Task: estimate the PBE result for MgCd₂Co₃O₆ (space group Cm).
Answer: magnetic moment 0.76 Bohr magnetons per atom

Q: What does PBEsol give for the (111) facet of Ni (space group Fm3̄m) (10.0 Å thick film)?
A: The magnetic moment is 0.65 Bohr magnetons per atom.